First-principles data

An O atom (of a hydroxyl; neighbours In at 2.17 Å (which has 6 O), In at 2.19 Å (3 O); H at 1.048 Å; 1.05 Å from the defect) at interstitial H (charge -1; as a hydroxyl; nearest metals Ga at 2.2 Å, In at 2.6 Å, In at 2.6 Å, Zn at 2.9 Å and In at 3.4 Å) in a-InGaZnO₄ cooled at a rate of 270 × 10¹² K/s was studied in LAK ΔSCF on r2SCAN geometries (remark: a learned potential made the glass; it may ionize in a larger cell; metals trap two of the electrons, and in HSE06 such forms are almost never as stable as charge +1; without the cell's charged background, about 0.2 eV higher per unit of positive charge), where its core-electron binding energy shift ΔCEBE of O 1s from the O mean in the defect-free film equals 0.09 eV.